Calculated properties

Compound & Space group & Case & Functional & Remark & Result & measured \\
\hline
SnPbS2 & P4/mmm & - & SevenNet-0 (machine-learned potential) & - & incompressibility 51 GPa & - \\
ordered CuGa$_{0.5}$Al$_{0.5}$O$_2$(001) & Pnnm, no. 58 & 5.8 Å thick film & PBEsol & - & E$_{vac}$ − E$_{VBM}$ 4.9 eV & - \\
LiGe & I4$_1$/amd, no. 141 & substitutional silicon impurity at the germanium site (Si$_{\mathrm{Ge}}$) (site 1 of 2), x_Si = 16.7% & LDA & - & D(E) averaged from about 0.4 eV below to about 0.4 eV above E$_F$ 0.216 states/eV per atom & - \\
wurtzite LiBr(10$\bar{1}$0) & P6$_3$mc, no. 186 & 14.3 Å thick film & HSE06 & - & computed VBM–CBM gap 6.1 eV & bulk LiBr (NaCl structure, Fm-3m): band gap = 7.6 eV \\
Zn$_3$S$_2$Se & Cm, no. 8 & neutral interstitial zinc (Zn$_{\mathrm{i}}$), +1.2% equibiaxial strain in (11$\bar{2}$0) ∥ cubic {110}, supercell size: 24 atoms & PBE & - & computed widest gap in the density of states around E$_F$ 0.488 eV; computed energy gap between occupied and unoccupied states 0.047 eV & - \\
GaAlPAs & P3m1 & (11-20) surface, 7.9 Å film & r2SCAN & - & E$_{vac}$ − E$_{CBM}$ 3.7 eV & - \\
LiBiCl4 & C2/m & sheet, 2 layers & LDA & - & energy of cleavage 0.2 J/m2 & - \\
ordered Mg$_{0.8}$Zn$_{0.2}$O & C2/m, no. 12 & - & r2SCAN & - & mean atomic volume 9 Å^3/atom & - \\
AgAu$_2$Zr$_5$Hf & Fmm2, no. 42 & - & PBEsol & - & mean atomic volume 20 Å^3/atom & - \\
HfTiSi2 & Pmn21 & (100) surface, 7.4 Å film & r2SCAN & doubtful: it includes the strain energy of another functional's geometry & surface formation energy 2.0 J/m2 & - \\
inverse Heusler Mn2RuSi & F-43m & neutral Si vacancy, 32-atom cell & PBE & doubtful & average outward displacement of the defect's nearest neighbors -0.022 Å; maximum host-atom displacement 0.047 Å & - \\
CdCl$_2$ & - & substitutional antimony impurity at the cadmium site (Sb$_{\mathrm{Cd}}$) in a sheet, x_Sb = 25% & LAK & - & E$_{vac}$ − E$_{VBM}$ 5.6 eV & - \\
CrSi$_2$(110) & I4/mmm, no. 139 & 4.3 Å thick film & PBEsol & doubtful & workfunction 4.4 eV & CrSi2 (P6222): work function = 3.78 eV \\
HfN(10$\bar{1}$0) & P6$_3$/mmc, no. 194 & 10.9 Å thick film & MS2 & doubtful: it includes the strain energy of another functional's geometry & surface formation energy 2.4 J/m2 & - \\
ordered AlP$_{0.2}$As$_{0.8}$ & R3m, no. 160 & - & PET-OMat-S (machine-learned potential) & - & mean atomic volume 23 Å^3/atom & - \\
Sn2GePb & P3m1 & (11-20) surface, 4.6 Å film & PBE & - & surface formation energy 0.4 J/m2 & - \\
VTiO$_4$(010) & Cmmm, no. 65 & 6.5 Å thick film & PBEsol & - & workfunction 5.2 eV & - \\
ZnAl & P$\bar{6}$m2, no. 187 & substitutional indium impurity at the aluminum site (In$_{\mathrm{Al}}$), 1 in every 18 substituted & PBEsol & doubtful & D(E) averaged from about 0.4 eV below to about 0.4 eV above E$_F$ 0.324 states/eV per atom & - \\
PbSnTe2 & C2/m & (010) surface, 6.9 Å film & PBE & - & surface formation energy 0.4 J/m2 & - \\
ordered GeSb$_2$Se$_{1.5}$Te$_{2.5}$ & Pm, no. 6 & - & rev-vdW-DF2 & - & cell parameter a 7.234 Å; lattice constant b 4.194 Å; unit cell dimension c 13.72 Å & - \\
InCu$_2$ScO$_4$ & P$\bar{3}$m1, no. 164 & neutral antisite indium on the copper sublattice (In$_{\mathrm{Cu}}$), 32-atom supercell, elemental reference states & SevenNet-l3i5 (machine-learned potential) & - & E$_f$ 0.2 eV & - \\
Al$_3$ScO$_6$ & R3, no. 146 & substitutional fluorine impurity at the oxygen site (F$_{\mathrm{O}}$) (site 1 of 2), 1 in every 24 substituted & HSE06 & - & computed widest gap in the density of states around E$_F$ 6.569 eV; computed energy gap between occupied and unoccupied states 0.029 eV; total spin magnetic moment of the cell 0.999 μB; largest atomic spin magnetic moment 0.351 μB & - \\
YAgGe & P31m & - & PBE & - & D(E) averaged from about 0.4 eV below to about 0.4 eV above E$_F$ 0.183 states/eV per atom & - \\
ordered Sn$_{0.5}$Ge$_{1.5}$SiN$_4$ & R3m, no. 160 & substitutional aluminum impurity at the silicon site (Al$_{\mathrm{Si}}$) (6-fold site), 1 in every 4 substituted & PBE & doubtful: a missing or small moment may come from starting with too little spin, or none & total spin magnetic moment of the cell 0.003 μB; largest atomic spin magnetic moment 0.002 μB & - \\